Calculated properties

HSE06 predicts that Cd2Zr4O (space group P-1) has an average volume per atom of 19.4 Å^3/atom.
HSE06+D3(BJ) gives HfSnSe4 (space group P-1) an average volume per atom of 24.8 Å^3/atom.